Simulation summary

With PBEsol on HSE06 geometries, we obtain for substitutional Ag on the Si site in β-Si₃N₄ (charge +1, spin 2, about Cs symmetry, nucleus: Ag with 4 N at 2.02 to 2.05 Å, part of the defect, 2.03 Å from the atom with the most spin) (remark: transition-metal guests' couplings missed their lab check; the ground state is unsure; the orbital term is left out, and may be large) an anisotropic ¹⁰⁷Ag hyperfine constant b (A∥ = a + 2b) of -2.41 MHz.
With PBEsol on HSE06 geometries, we obtain for substitutional Ag on the Al site in AlN (charge 0, spin 1, about C1 symmetry, nucleus: Ag with 4 N at 2.12 to 2.17 Å, part of the defect, 2.17 Å from the atom with the most spin) (remark: transition-metal guests' couplings missed their lab check; the orbital term is left out, and may be large) an anisotropic ¹⁰⁷Ag hyperfine constant b (A∥ = a + 2b) of 5.74 MHz.